Calculated properties

Ti2MnRh2AuGa2 in P-4m2 by PET-OMat-S (machine-learned potential) (remark: without LO-TO splitting) => maximum zone-center phonon frequency (no LO-TO splitting) 286 cm⁻¹
F5In2Pd in P4/mmm by SevenNet-l3i5 (machine-learned potential) (remark: without LO-TO splitting) => maximum zone-center phonon frequency (no LO-TO splitting) 437 cm⁻¹